DFT results

the gas-phase dissociative ionization e⁻ + LaH(iPr)2 → LaH(iPr)⁺ + iPr + 2 e⁻ | ωB97M-V//ωB97X-D3(BJ) (remark: not checked against measurements) | thermochemical threshold at 0 K: 7.45 eV